First-principles data

At the optPBE-vdW level, a Pt-on-Fe substitution in FeAl6 (Cmcm) (1 in 4) (remark: doubtful: it includes the strain energy of another functional's geometry) shows a substitution energy E_sub of -0.5 eV.